Calculated properties

orthorhombic CdSiN2 (space group Pna2_1), bands: hse06, direction: fastest, kelvin: 300, field: 100, length: 50, height: 1.46 by ensemble Monte Carlo (on r²SCAN's valleys corrected by HSE06, with an input set by hand) (remark: with an input chosen by hand) -> v_drift (electrons, F = 100 kV/cm) 1.48 10⁷ cm/s, average carrier energy for electrons under a 100 kV/cm applied field 0.075 eV, average electron transit velocity for the first 50 nm traveled in a 100 kV/cm field 1.37 10⁷ cm/s, μ_e along the field (Monte Carlo) 350 cm²/(V s)